Simulation summary

PBE gives the (110) facet of rock salt MgSe (11.7 Å thick layer) a surface energy γ of 0.68 J/m^2.
PBEsol predicts that the (110) facet of full-Heusler NbFe$_2$Al (4.2 Å thick layer) (remark: doubtful: it includes the strain energy of another functional's geometry) has a surface energy γ of 2.75 J/m^2.